Simulation summary

Formula & Space group & Theory & Remark & Energy of mixing from AsSe2 and SbSe2 in the C2/m structure [meV/atom] \\
\hline
monoclinic Sb$_3$AsSe$_8$ & Cm & LDA & doubtful: it includes the strain energy of another functional's geometry & 8.876 \\